gas-phase ligand exchange Nb((CH3)3CN)(N(CH3)2)3 + Al(CH3)2Cl → Nb((CH3)3CN)(N(CH3)2)2Cl + Al(N(CH3)2)(CH3)2; ωB97M-V//ωB97X-D3(BJ) (remark: not checked against measurements); reaction enthalpy at 298 K -24.6 kJ/mol; Gibbs energy of reaction at 100 °C and 1 bar -24.6 kJ/mol; Gibbs energy of reaction at 200 °C and 1 bar -24.7 kJ/mol; Gibbs energy of reaction at 300 °C and 1 bar -24.8 kJ/mol; Gibbs energy of reaction at 400 °C and 1 bar -25.0 kJ/mol